Simulation summary

compound & space group & case & method & remark & result \\
\hline
gaseous Cr(CO)4(PF3) & - & name: tetracarbonyl(trifluorophosphine)chromium & binary-encounter-Bethe (BEB) theory on Hartree-Fock orbitals with an ωB97M-V threshold & not checked against measurements & total electron-impact ionization cross section at 70 eV 17.7 Å²; total electron-impact ionization cross section at 100 eV 18.6 Å²; total electron-impact ionization cross section at 200 eV 16.6 Å²; total electron-impact ionization cross section at 500 eV 10.8 Å²; total electron-impact ionization cross section at 1000 eV 6.80 Å² \\
rearranged form of bare C54-TiSi2(001), after adsorbing 7.7 Br per nm² & - & removal of one surface atom as TiBr(g), 1.57 nm² cell & rev-vdW-DF2//r2SCAN+rVV10 & not checked against measurements; a rebuilt layer, which a real surface needn't reach; an upper bound & removal energy (at the easiest site found, with any ligands taken from the surface) 5.76 eV \\
amorphous SiOₓ with x = 1.5 (modelled as Si44O66) & - & reaction Si-O + H2 → Si-H + H-O of one molecule with one Si-O bond, mean over 3 typical bonds & rev-vdW-DF2 on r2SCAN+rVV10 geometries & barely checked against measurements; the glass is a bond-switching model; probably about 0.2 eV too low, to judge by coupled cluster on molecules; at some sites the attacked bond doesn't fully break; at some sites a higher saddle may lie on the way & transition-state energy (relative to the free gas and the empty glass) 2.59 eV; activation barrier (from the molecule's lowest state beside the bond) 2.53 eV \\
S-for-O substituted monoclinic HfO$_2$($\bar{1}$11) at 6.9 atoms/nm², from an initially bare slab & - & recoil ejection of HfS from the surface, kick along the outward normal to the group HfS as a whole with ligands that it shared with its neighbours, which has 4 Hf-S and 1 S-Hf bonds to the surface and whose Hf lies 1.21 Å below the highest atom, 1.31 nm² cell at 0 K, one trajectory after a recoil of 16.34 eV, the departing fragment being the kicked atoms with any ligands that hung on them, less any that have broken away & r2SCAN molecular dynamics & - & rise of the departing fragment (at 14.63 fs) 0.56 Å; rise of the departing fragment (at 29.33 fs) 1.08 Å; rise of the departing fragment (at 44.66 fs) 1.58 Å; rise of the departing fragment (at 58.15 fs) 2.00 Å; rise of the departing fragment (at 75.43 fs) 2.51 Å; rise of the departing fragment (at 96.43 fs) 3.05 Å \\
In$_{0.5}$Ga$_{0.5}$As(110) at zero adsorbate coverage & - & etch step (*As)2(*AsBr)InBr → the surface without it + InBr(g) (InBr leaving; once the site has reacted with 1 Br2), periodic surface cell, 1.46 nm² in area & HSE06-D3(BJ)//r2SCAN+rVV10 & not checked against measurements; it's only for a move to another site; the alloy is an ordered stand-in & reaction energy (to the adsorbed products, before desorption) 1.62 eV \\
the transition state of the gas-phase silylation NiCl2 + SiHCl3 → Ni(SiCl3)Cl + HCl & - & triplet path & ωB97X-D3(BJ) & - & magnitude of the imaginary frequency 561 cm-1; Ni-H distance (additional bond between the two reactants) 1.81 Å; Ni-H Mayer bond order (additional bond between the two reactants) 0.18; Ni-Cl distance (additional bond between the two reactants) 2.48 Å; Ni-Cl Mayer bond order (additional bond between the two reactants) 0.36; total Hirshfeld charge on the first reactant's atoms -0.14 e \\
Al(C$_2$H$_5$)$_2$(OH)···H$_2$O precursor complex on the gas-phase protolysis pathway to Al(C$_2$H$_5$)(OH)$_2$ + C$_2$H$_6$ & - & in the singlet electronic state & ωB97M-V//ωB97X-D3(BJ) & not checked against measurements & enthalpy at 298 K relative to the separated reactants -72.9 kJ/mol \\
Hf-for-Ni substitution in amorphous Ni$_{50}$Ta$_{50}$ & - & mean across local environments, one per site & r2SCAN meta-GGA & a learned potential made the glass & Bader charge of Hf 1.11 e; Bader volume of Hf 13.8 Å³; magnetic moment of Hf 0 μB; distance from Hf to its nearest atom 2.45 Å \\
an Al vacancy near the interface of Al2O3 on Al0.25Ga0.75N(0001) & - & 0.8 Å into the Al0.25Ga0.75N from interface 1, the Ga face, (0001), of Al0.25Ga0.75N against Al2O3, at a site bonded to 3 N + 1 O & TASK & one site in one model; a metastable level in HSE06; a broken-symmetry spin state; the same calculation in HSE06 missed its lab check & transition level above valence band of Al0.25Ga0.75N (0/-1) 0.57 eV \\
β-N$_4$Si$_3$ & - & H-vacancy pair (H$_\text{i}$–V$_\text{N}$), N site in a shell of 3 Si, mean radius 1.73 Å, charge states +1 and 0 with net moments of 1 μB and 0 μB respectively, the 0 state being metastable & DD-r2SCAN & one charge is never the lowest (negative U); a lower electronic state was found; such barriers missed their lab check, and real ones can be far lower & Marcus capture barrier (electron capture at charge +1) 1.42 eV; classical capture barrier from the configuration-coordinate curves (hole capture at charge 0) 0.25 eV; Marcus capture barrier (hole capture at charge 0) 0.13 eV \\
parallel bilayer of CdI2-type ZnBr2 on GaSe in AbbA CaB stacking & - & stacking notation starts at the bottom, capitals mark anions, common in-plane lattice imposed on the layers & r2SCAN+rVV10 & not checked against measurements; rough, as the fitted sliding curve is poor & interlayer shear mode of rigid layers 12.8 cm-1 \\
tetragonal (P42/nmc) Hf0.75Zr0.25O2 with Si on 3.12% of the cation sites & - & stress-free, one quasi-random Hf23Zr8SiO64 cell & HSE06 on r2SCAN+rVV10 geometries & not checked against measurements; the tetragonal cell is distorted, and is tetragonal only on average & highest filled level relative to the polar Pca21 phase's (aligned at the anions) -0.07 eV; lowest empty level relative to the polar Pca21 phase's (aligned at the anions) -0.04 eV \\
single Ir atom on unsupported graphene with a six-carbon pore, one hexagon in size, whose 6 pore-edge atoms are substituted by O & - & - & r2SCAN+rVV10 & not checked against measurements; a trap on the path costs more to leave; assumes that the spin changes freely & barrier to pass through the sheet from where it lands 1.61 eV \\
monoclinic O$_2$Zr & - & Mg-Ge pair (Mg$_\text{Zr}$–Ge$_\text{Zr}$), charge -1, spin 1/2, about C1 symmetry, nucleus: Zr with 7 O at 2.09 to 2.21 Å, 3.12 Å from the atom with the most spin & DD-PBE0 on HSE06 geometries & this charge is never the stable one; the isotropic part is numerically unsure by about 3 MHz; the isotropic part lacks core polarization & isotropic ⁹¹Zr hyperfine coupling a 5.46 MHz \\
single Zr adatom at a close-packed step of Rh(100) & - & - & transition-state theory on PBEsol & the same calculation in r2SCAN+rVV10 missed its lab check on barriers & rate per path of descending the step by a hop (25 °C) 1.9e-14 s⁻¹; rate per path of descending the step by a hop (100 °C) 3.2e-09 s⁻¹; rate per path of descending the step by a hop (250 °C) 0.0029 s⁻¹; rate per path of descending the step by a hop (400 °C) 5.9 s⁻¹ \\
F on O's site in amorphous In-Ga-Zn oxide (In:Ga:Zn = 1:4:1) & - & mean over sites & r2SCAN meta-GGA & a learned potential made the glass; not checked against measurements; a lower hop is often missed; one hop doesn't show how mobile it is & lowest single-hop barrier (charge +1, F moves to another place) 1.57 eV \\
WF$_6$/Ge(111)-(2×2) adatom/rest-atom reconstruction (bare) & - & non-dissociative adsorption, θ = 0.60 nm⁻² & r2SCAN+rVV10 & this method missed its lab check & adsorption energy (negative if bound) -0.64 eV \\
additional N atom in a-W$_4$N & - & strongest binding site per cell, averaged across cells & r2SCAN meta-GGA & a learned potential made the glass & distance from N to the nearest host atom 2.03 Å; coordination number of N 5 \\
cubic NTi & Fm$\bar{3}$m & K dissolved, rich limits from the elemental reference phases or the onset of spontaneous vacancy formation, neglecting secondary compound phases & PBEsol on r2SCAN geometries & the same calculation in r2SCAN missed its lab check & equilibrium activation energy of diffusion by Ti vacancies, from its most stable site (Ti-rich) 6.26 eV; equilibrium activation energy of diffusion by Ti vacancies, from its most stable site (N-rich) 3.72 eV \\
H-decorated P_Si near the (001) Si–Si$_4$O$_5$N$_2$ interface & - & at a depth of 7.7 Å in the Si from interface 1 & HSE06 hybrid DFT & one site in one model; its depth differs with its charge; not checked against measurements & binding energy (positive if bound) relative to interstitial H 5.5 Å into the Si (Fermi level at the VBM of Si) -0.42 eV \\
OZn & - & Bi atom occupying a Zn lattice site (Bi$_\text{Zn}$), charge +2, spin 1/2, about C3v symmetry, nucleus: Zn with 4 O at 1.92 to 2.05 Å, 2.05 Å from the atom with the most spin, mean of 6 alike & r2SCAN on HSE06 geometries & - & quadrupole coupling eQVzz/h of ⁶⁷Zn 19.6 MHz; net spin on the atom (in its Voronoi cell) 0.003 electrons \\
hydroxylated α-cristobalite SiO$_2$(101) (single silanols, 4.9 OH/nm²) & - & band of the O-H stretch of OH bonded to Si (mixed with the O-H stretch of weakly hydrogen-bonded OH bonded to Si; one mode per cell) at the reacting site after the step O-SiMe3* + AlMe3 → O-AlMe2* + SiMe4 (earlier: SiMe3(NMe2) binds at O-H and loses NMe2 as HNMe2), computational cell 1.6 nm² in area & r2SCAN+rVV10 & such values missed their lab check in r2SCAN+rVV10; the product may have lower forms; rough for a hydrogen-bonded group & anharmonic wavenumber (Morse estimate) 3588 cm-1 \\
wet-etch step in which H$_3$PO$_4$ in water breaks the Zr-O bond of the ZrO$_2$ cluster model Zr(OH)$_2$F-OZr(OH)$_3$ & - & 3 added explicit waters, c(etchant) = 1 mol/L, via initial addition of the new group to the metal & ωB97M-V/C-PCM//B3LYP-D4 & this method missed its lab check; includes the metal's uptake of water; the metal may hold too few waters; forms with a further bridge, which can be much lower, were left out & Gibbs energy of the reactant complex relative to the separated reactants (25 °C) -121.0 kJ/mol; Gibbs energy of the first transition state relative to the separated reactants (Zr-O forms, 25 °C) -127.4 kJ/mol; Gibbs energy of the first intermediate relative to the separated reactants (with the bond whole and a new group other than water on the metal, 25 °C) -170.4 kJ/mol; Gibbs energy of the second transition state relative to the separated reactants (H transfer, 25 °C) -151.9 kJ/mol; Gibbs energy of the second intermediate relative to the separated reactants (with the bond whole and a new group other than water on the metal, 25 °C) -153.4 kJ/mol; Gibbs energy of the third transition state relative to the separated reactants (Zr-O breaks, 25 °C) -113.1 kJ/mol \\
GaN & - & Be-Fe pair (Be$_\text{i}$–Fe$_\text{Ga}$), charge +1, spin 2, about Cs symmetry, nucleus: Ga with 4 N at 1.92 to 1.96 Å, 3.15 Å from the atom with the most spin, mean of 2 alike & PBEsol on HSE06 geometries & the isotropic part lacks core polarization & isotropic ⁶⁹Ga hyperfine coupling a 14.6 MHz; axial ⁶⁹Ga hyperfine coupling b (A∥ = a + 2b) 1.52 MHz \\